r2SCAN run on La4Au in I4/m finished: average formation energy E_f for a vacancy set = 0.76 eV
r2SCAN run on MgRhBi2 in P-3m1 finished: average formation energy E_f for a vacancy set = 1.19 eV
r2SCAN run on MgCu2Ga3 in P4mm finished: average formation energy E_f for a vacancy set = 0.60 eV
r2SCAN run on Sr2RhCu2 in Immm finished: average formation energy E_f for a vacancy set = 0.97 eV
r2SCAN run on Mn5Rh2 in C2/m finished: average formation energy E_f for a vacancy set = 1.77 eV
r2SCAN run on Tb2Sc3Si4 in P21/c finished: average formation energy E_f for a vacancy set = 1.81 eV
r2SCAN run on Y2CoAl8 in P4/mmm finished: average formation energy E_f for a vacancy set = 1.30 eV
r2SCAN run on La2Mg3Ag9 in C222 finished: average formation energy E_f for a vacancy set = 1.01 eV
r2SCAN run on Fe2Co3Al in P-3m1 finished: average formation energy E_f for a vacancy set = 1.96 eV
r2SCAN run on Zr5Al6 in Cmmm finished: average formation energy E_f for a vacancy set = 2.04 eV
r2SCAN run on LiGd5 in Pmma finished: average formation energy E_f for a vacancy set = 0.95 eV
r2SCAN run on MnCo5Ga4 in P4/mmm finished: average formation energy E_f for a vacancy set = 0.57 eV
r2SCAN run on ScCoSi in Pnma finished: average formation energy E_f for a vacancy set = 2.43 eV
r2SCAN run on TiRh4Be3 in P4/mmm finished: average formation energy E_f for a vacancy set = 2.08 eV
r2SCAN run on Nd5Ni2Sb in I4/mcm finished: average formation energy E_f for a vacancy set = 0.74 eV
r2SCAN run on Nb2N3 in Pnma finished: average formation energy E_f for a vacancy set = 1.54 eV
r2SCAN run on LaNiSb2 in P4/nmm finished: average formation energy E_f for a vacancy set = 0.86 eV
r2SCAN run on La2Mn3ZnGe4 in P-4m2 finished: average formation energy E_f for a vacancy set = 1.16 eV
r2SCAN run on CoCu3Al4 in P4/mmm finished: average formation energy E_f for a vacancy set = -0.05 eV
r2SCAN run on Y2Cu3Si in Pmm2 finished: average formation energy E_f for a vacancy set = 1.51 eV
r2SCAN run on SrMn3Al9 in C2/m finished: average formation energy E_f for a vacancy set = 1.28 eV
r2SCAN run on Ti2Co7 in Fmmm finished: average formation energy E_f for a vacancy set = 1.14 eV
r2SCAN run on Zr5Si4 in P41212 finished: average formation energy E_f for a vacancy set = 2.31 eV
r2SCAN run on Mn3CoSi4 in R3 finished: average formation energy E_f for a vacancy set = 1.10 eV